First-principles data

compound & space group & theory & remark & V/N [Å^3/atom] \\
\hline
FePtO$_3$ & Cmmm, no. 65 & PBEsol & - & 10.7 \\
Mo3S2Se4 & Cm & GFN1-xTB (tight binding) & doubtful: it relaxed to a cell whose proportions differ from the given one's by over 8% & 19.2 \\